Formula & Symmetry & Theory & net spin moment [μB/atom] \\
\hline
BiGaSn2O8 & Immm & r2SCAN & 0.00 \\